According to r2SCAN+rVV10, the reaction CH3* + H* → CH4(g) (recombinative desorption) at two top atoms that surface each other across a trough (Si-CH3 and Si-H) on Si(110) surface with its remaining dangling bonds terminated by H (1.25 nm² cell) (remark: this method missed its lab check on barriers) has an activation barrier (from the start of the path) of 2.96 eV and a reverse barrier (from the adsorbed products) of 1.06 eV.
At the RPBE//r2SCAN+rVV10 level, the reaction O-SiMe3* + N2O → O-SiMe2(OMe)* + N2 (oxidant's insertion; following O-H* + SiMe3(NMe2) → O-SiMe3* + HNMe2; the grafted Si is bonded to one O of the surface) on α-cristobalite SiO2(101) with 4.9 single silanols per nm² (1.63 nm² cell) (remark: not checked against measurements) shows an activation barrier (from the adsorbed state) of 2.71 eV, a transition-state energy (relative to the separated reactants) of 2.87 eV, a reverse barrier (from the adsorbed products) of 5.43 eV and an overall barrier (largest rise from any state to a later one, desorption included) of 2.87 eV.